DFT results

- Co₃Fe in #47: DFT-PBEsol density of states within about 0.2 eV of the Fermi level 1.001 states/eV per atom, mean Fermi velocity 3.047 10⁵ m/s, spin polarisation near the Fermi level -55.64 %, largest spin moment on one atom 2.440 μB